First-principles data

O at the Σ11 (332)[1-10] symmetric tilt grain boundary in bcc Mo, 1.07 solute atoms per nm²; GGA-PBEsol (remark: the same calculation in r2SCAN missed its lab check); min. E<sub>seg</sub>, E(most stable segregation site) − E(most stable site in bulk Mo) -2.56 eV